Simulation summary

At the DFT-HSE06 level, the Sn_Ga-v_Ga associate in beta-Ga2O3 (charge -1, spin 1/2, on the Ga site with 4 O at a mean 1.84 Å and the Ga site with 4 O at a mean 1.84 Å, about Cs symmetry, nucleus: O with 3 Ga at 1.86 to 2.04 Å, 2.73 Å from the atom with the most spin, mean of 2 alike) (remark: this charge is never the stable one) shows an isotropic hyperfine parameter a for ¹⁷O of -3.40 MHz, a ¹⁷O anisotropic HFCC A_aniso (A∥ = A_iso + 2A_aniso) of -5.09 MHz, an oxygen-17 quadrupole coupling constant (QCC) of -2.51 MHz, a quadrupole asymmetry parameter of 0.44, a Voronoi spin population of the atom of 0.026 electrons and an integrated s spin density inside the atomic PAW sphere of 0.001 electrons.
According to DFT-HSE06, an O vacancy near the HfO2/SiO2/Si0.75Ge0.25(001) interface (Si0.75Ge0.25 strained to Si) (0.7 Å into the amorphous SiO2 from interface 1, the upper (001) face of Si0.75Ge0.25 against SiO2, total charge 0, reaction: Si-Si + H2O → Si-OH + H-Si) (remark: one path at one site in one model; not checked against measurements) has a forward barrier height of 0.67 eV, an Ea,rev of 2.14 eV and a ΔE_rxn of -1.47 eV.
According to r2SCAN with half a core hole, an O atom (neighbours Ga at 1.78 Å (which has 4 O), In at 1.98 Å (4 O); 3.89 Å from the defect) at an O vacancy (charge +2; the missing O was bonded to 3 In and 1 Zn; nearest metals In at 2.2 Å, In at 2.4 Å, In at 2.8 Å, In at 3.3 Å and Zn at 3.5 Å) in amorphous InGaZnO4 of low density (5.53 g/cm³) (1 eV broadening, energy scale calibrated to ZnO's measured peak) (remark: such values missed their lab check; a learned potential made the glass; includes a lasting rearrangement of the glass) has an O K-edge absorption threshold (taken at a cross-section of 0.25 Mb) of 530.47 eV, an O K-edge XAS intensity-weighted average energy (IWAE, 528–548 eV) of 538.40 eV, an energy of the 1st of 2 peaks in the oxygen K-edge X-ray absorption spectrum of 535.1 eV and an energy of the 2nd of 2 peaks in the O K-edge XANES of 542.1 eV.
According to LAK on r2SCAN geometries, an O atom (bonded to 2 Ga and 1 Zn; to 2 Ga and 2 Zn without the defect; 2.82 Å from the defect) at an O vacancy holding one H (charge -1; as H on metal; the missing O was bonded to 1 In, 1 Ga and 1 Zn; nearest metals Ga at 1.6 Å, Zn at 1.7 Å, In at 2.5 Å, Zn at 3.2 Å and Ga at 3.2 Å) in amorphous In-Ga-Zn oxide (In:Ga:Zn = 1:2:1) (remark: such values missed their lab check; a learned potential made the glass; metals trap two of the electrons, and in HSE06 such forms are almost never as stable as charge +1) has a ¹⁷O quadrupolar coupling constant C_Q of 4.23 MHz.
At the rev-vdW-DF2 level, the reaction AlH3(N(CH3)3)* → AlH2(N(CH3)3)* + H* on Al/Ni-terminated NiAl(110) precovered with 3.0 (EtCp) per nm² (surface cell area 1.64 nm²) (remark: this method missed its lab check on clean surfaces' barriers) shows a barrier height from the adsorbed reactant to the transition state of 0.14 eV.
According to r2SCAN molecular dynamics, the recoil ejection of Ga from the surface of clean GaN(10-10) surface (Ga recoil at polar 25° from the outward normal, random open azimuth, Ga 0.26 Å below the topmost atom with 3 bonds to surface N atoms, 0.99 nm² slab cell, 0 K) (remark: not checked against measurements) has an estimated outward translational energy of the desorbed Ga atom after a recoil of 10.73 eV of 0.27 eV, an estimated outward translational energy of the desorbed Ga atom after a recoil of 11.46 eV of 0.82 eV and an estimated outward translational energy of the desorbed Ga atom after a recoil of 14.13 eV of 3.04 eV.
According to DFT-PBEsol, Cu/Pt(111) (single Cu adatom, 0.25 ML O) (remark: not checked against measurements; the added element's arrangement is assumed) has a lowest-barrier direction's hop activation energy of 0.252 eV.
According to r2SCAN+rVV10 on rescaled r2SCAN geometries, B bound to the C vacancy in V2AlC in P63/mmc (remark: not checked against measurements) has a log10 of the vacancy concentration per host atom required to trap 50% of the B at 100 °C of -49.8, a log10 of the vacancy concentration per host atom required to trap 50% of the B at 400 °C of -27.5 and a log10 of the vacancy concentration per host atom required to trap 50% of the B at 800 °C of -17.1.
At the rev-vdW-DF2//r2SCAN+rVV10 level, the Ag(111) surface carrying 1.2 adsorbed hydrogen atoms per nm², with no termination before adsorption (0.86 nm² surface cell) (remark: r2SCAN+rVV10 missed its lab check on level shifts) shows a work function Φ of 4.76 eV and a ΔWF vs. unmodified surface of 0.02 eV.
According to r2SCAN molecular dynamics, the recoil ejection of HfCl from the surface of rearranged form of bare monoclinic HfO2(001), then modified (O replaced by 2 Cl: 2.8 per nm²) (kick along the outward normal to the group HfCl as a whole with ligands that it shared with its neighbours, which has 5 Hf-O, 1 Hf-Cl and 1 Cl-Hf bonds to the surface and whose Hf lies 3.62 Å below the highest atom, 1.06 nm² cell at 0 K, one trajectory after a recoil of 25.31 eV, the departing fragment being the kicked atoms with any ligands that hung on them, less any that have broken away) has a vertical rise of the escaping fragment at 97.28 fs of 3.50 angstrom, a vertical rise of the escaping fragment at 116.19 fs of 4.01 angstrom, a vertical rise of the escaping fragment at 136.16 fs of 4.51 angstrom, a vertical rise of the escaping fragment at 160.57 fs of 5.05 angstrom, a vertical rise of the escaping fragment at 185.43 fs of 5.52 angstrom and a vertical rise of the escaping fragment at 217.41 fs of 6.04 angstrom.
At the level of a collision-limit estimate on CCSD(T)//PBE0-D3(BJ), the gas-phase reaction [Lu(OMe)3]2 → 2 Lu(OMe)3 (remark: not checked against measurements) shows an upper limit of log10 k∞ (k∞ in s⁻¹) at 200 °C of -12.6, an upper limit of log10 k∞ (k∞ in s⁻¹) at 300 °C of -7.0 and an upper limit of log10 k∞ (k∞ in s⁻¹) at 400 °C of -3.0.
According to rev-vdW-DF2, an ordered monolayer of the amine C10H6F17N (R-NH2 → RNH2*, R = 1H,1H,2H,2H-perfluorodecyl) on clean rutile GeO2 (110) surface (molecules packed at 3.74 per nm², 2 to a cell) (remark: this kind of calculation missed its lab check; sensitive to the slab's thickness; such tilts were far too large) has an average tail tilt angle from the surface normal of 21.5 degrees.
According to PW6B95-D3(BJ)//ωB97X-D3(BJ), the formation of IrH(C2H5)I(CO)3 from IrH(CO)3 and CH3CH2I by gas-phase oxidative addition (remark: the same calculation in ωB97M-V missed its lab check on activation energies; backside and radical paths weren't searched) has a ΔH‡(298 K) relative to separated reactants on the singlet surface of 103.9 kJ mol⁻¹.
According to DFT-r2SCAN, Cl_i in Nb2N in P-31m (alternative low-energy Cl site with 6 Nb + 1 N neighbours, host N atoms pushed off their lattice sites, 2.07 Å from the closest ideal Nb site) has a Cl LVM energy (lowest of 3 modes, fixed host) of 45 meV, a Cl vibrational energy ħω (middle of three modes, frozen host lattice) of 45 meV and an energy of the highest of the three local vibrational modes of Cl in a frozen host lattice of 47 meV.
According to DFT-r2SCAN, P bound to the W vacancy in WC in P-6m2 (remark: not checked against measurements; the small cell strains the interstitial, raising its energy) has a log10 of the vacancy concentration per host atom required to trap 50% of the P at 100 °C of -91.9, a log10 of the vacancy concentration per host atom required to trap 50% of the P at 400 °C of -51.3 and a log10 of the vacancy concentration per host atom required to trap 50% of the P at 800 °C of -32.4.
At the harmonic transition-state theory on rev-vdW-DF2 level, the reaction SiH4* + F* → SiH3* + HF* on Rh(111) precovered with 11.9 F per nm² (surface cell area 1.01 nm²) (remark: this method missed its lab check on clean surfaces' barriers; it may split as it lands; a lower path, on which other bonds change too, may exist) shows a log10 of the forward rate constant in s⁻¹ at 200 °C, per site at unit coverages of 3.2, a log10 of the forward rate constant in s⁻¹ at 300 °C, per site at unit coverages of 4.8 and a log10 of the forward rate constant in s⁻¹ at 400 °C, per site at unit coverages of 5.9.
According to r2SCAN+rVV10, acetylacetone (enol) adsorbed on fluorinated α-Al2O3(0001), with 5.1 terminal F and 5.1 bridging F per nm² (coverage 0.73 per nm², intact) (remark: a bond of the surface opens) has a slab deformation energy of 2.10 eV, an adsorbate distortion energy of 0.22 eV, an adsorbate-slab interaction energy, excluding deformation energies of -4.21 eV and an Ec^nl contribution to E_ads of -0.49 eV.
At the B3LYP-D4/C-PCM level, the intermediate of H2F3⁻-mediated Si-O bond cleavage in Si(OSiH3)2(CH3)-OSiH3, a cluster model of low-k organosilicate glass, in aqueous solution (3 further explicit waters, etchant at 1 mol/L, associative path; at this point: adduct) shows an angle of the new bond relative to the bond to the leaving group of 87 degrees.
At the harmonic transition-state theory on RPBE//rev-vdW-DF2 level, the surface reaction CH3CH2C(O)CHCCCH_ads → CH2CH2C(O)CHCCCH_ads + H_ads on single-crystal Ir(100) shows a 200 °C forward rate constant, log10(k/s⁻¹) of 6.5, a 300 °C forward rate constant, log10(k/s⁻¹) of 7.5, a 400 °C forward rate constant, log10(k/s⁻¹) of 8.3 and a log10 kb (s⁻¹ per site, unit coverages) at 300 °C of 6.1.
According to r2SCAN+rVV10, the band of the rock of CH2 bonded to C and N (mixed with the rock of CH3 bonded to C; the lower in wavenumber of 2 such; one mode per cell) at the reacting site after the step N-Hf(NH2)(NEtMe)2* + NH3 → N-Hf(NH2)2(NEtMe)* + HNEtMe (earlier: Hf(NEtMe)4 binds at N-H and loses NEtMe as HNEtMe, then NH3 replaces the grafted group's NEtMe with NH2, releasing HNEtMe) on β-Si3N4(0001) surface terminated with 6.0 NH2 and 6.0 NH per nm² (cell area 1.5 nm²) (remark: not checked against measurements; the product may have lower forms) has an IIR per cell (E ⊥ surface) of 1.4 km/mol.
At the PBEsol on HSE06 geometries level, the Ca_Al-Ga_Al associate in AlN (charge +1, spin 1, about C1 symmetry, nucleus: Al with 4 N at 1.85 to 1.93 Å, 1.93 Å from the atom with the most spin) shows a ²⁷Al quadrupolar coupling constant of 7.63 MHz and a Voronoi spin population of the atom of 0.002 electrons.
At the PBE0-D3(BJ)/SMD//B3LYP-D4 level, the reaction of InF2(H2O)–OIn(OH)2(H2O) (model compound for In2O3) with HF and the H3O⁺ ion that cleaves the In–O linkage in water (microsolvated by 3 additional H2O, c(preassociated etchant) = 1 mol/L, entering ligand first adds to the metal center) (remark: this method missed its lab check; includes the metal's uptake of water; the metal may hold too few waters; forms with a further bridge, which can be much lower, were left out) shows a relative Gibbs energy of the post-reaction complex (25 °C, separated reactants as zero) of -104.7 kJ mol⁻¹.
At the DFT-HSE06 level, oxygen vacancy (V_O) in the vicinity of the HfO2/GaAs(110) interface (a-HfO2, 4.2 Å from interface 1 = upper GaAs(110) surface in contact with HfO2, 4×Hf coordination) (remark: one site in one model) shows a total spin moment in charge state -1 of 1 μB, a shortest Hf–Hf internuclear distance across the vacancy with defect charge q = -1 of 3.20 angstrom and a highest Hirshfeld atomic spin density, on Hf, q = -1 of 0.30 μB.
According to rev-vdW-DF2, the reaction HCHO* → CH2* + O* on Mo(110) precovered with 1.7 C6H6 per nm² (1.75 nm² cell) (remark: this method missed its lab check on clean surfaces' barriers; any barrier to entering the layer is left out) has a transition-state energy referenced to the vapor-phase reactant of -1.96 eV.
According to r2SCAN+rVV10, an O vacancy with added H near the interface of amorphous HfO2 on monolayer MoS2 (1.1 Å from interface 1 on the amorphous HfO2 side) (remark: one site in one model; the defect moves or rebonds away from this site; a lower structure may be missing; the passivant doesn't stay bonded at the defect; includes a wider rearrangement of the stack; not checked against measurements) has a reaction energy for passivation exchanging atoms with gas-phase H2, Fermi level at mid-gap of monolayer MoS2, exothermic negative of -1.06 eV.
According to DFT-HSE06, O_N in sinoite (Si2N2O) (net spin moment: 1 μB for charge 0, 0 μB for charge -1, metastable defect configuration for charge -1) (remark: one charge is never the lowest (negative U)) has a generalised configuration coordinate offset ΔQ between the 0 and -1 charge states of 2.08 amu^½ Å and a max. atomic displacement, 0/-1 of 0.32 angstrom.
According to DFT-HSE06, an O vacancy near the interface of nitrided SiO2 on 4H-SiC(11-20) (4.6 Å into the amorphous SiO2 from interface 1, at a site bonded to 2 Si) (remark: one site in one model; a metastable level; this method missed its lab check) has a Fermi level above the 4H-SiC VBM at which charge states +2 and +1 have equal formation energy of 1.21 eV, an ε(+2/+1) relative to the conduction band minimum of 4H-SiC, measured downward of 1.93 eV, an E(+2/+1) − EV, with EV of amorphous SiO2 of 3.76 eV and a (+2/+1) charge transition level below the CBM of amorphous SiO2 of 3.71 eV.
At the LAK on r2SCAN geometries level, a Zn atom (bonded to 4 O; 3.61 Å from the defect) at interstitial H (charge -1; as H on metal; nearest metals Ga at 1.6 Å, Zn at 1.7 Å, Zn at 2.8 Å, Ga at 3.1 Å and Zn at 3.4 Å) in amorphous Ga-Zn oxide (Ga:Zn = 1:2) (remark: such values missed their lab check; a learned potential made the glass; usually not the lowest form at this charge; includes a lasting rearrangement of the glass) shows a QCC C_Q for Zn-67 of -12.4 MHz.
At the RPBE level, a single iron adatom on the (110) surface of tungsten with half a monolayer of oxygen ordered (2×1) in threefold hollow sites (including reactive configurations with the surface) (remark: the same calculation in r2SCAN+rVV10 missed its lab check; it reacts with the surface, and a lower structure may well be missing) shows a binding energy relative to the free atom (positive = bound) of 2.96 eV.
At the RPBE ΔSCF on r2SCAN+rVV10 geometries level, a C atom (bonded to 3 F, and to Ru of the surface) of intact adsorbed CF3 on Ru(0001) with one fcc-bound H atom per top-layer Ru atom (areal coverage of 0.99 per square nanometer) (remark: its lab check passed, but had no case like this; at best metastable, as a reacted form is lower) shows a C 1s binding energy (referenced to the Fermi level, calibrated to one measured line) of 289.19 eV.
At the DFT-r2SCAN level, Y on Ti's site in amorphous TiSi (mean over sites) (remark: a learned potential made the glass) shows a Bader effective charge of Y, positive for electron loss of 1.40 e, a QTAIM atomic volume of Y of 14.3 Å3, an atomic magnetic moment of Y of 0 μB and a nearest-neighbor distance of Y of 2.75 angstrom.
At the DD-r2SCAN level, the Au_Si-Se_Si associate in Si (net magnetization 1 μB (q = 0), 0 μB (q = -1)) (remark: such values missed their lab check) shows a vertical optical ionization energy, electron to the conduction band, initial charge state -1 of 0.32 eV, a vertical photoluminescence energy for hole capture at charge -1 of 0.83 eV and a vertical photoionization energy for hole emission from charge state 0 of 1.10 eV.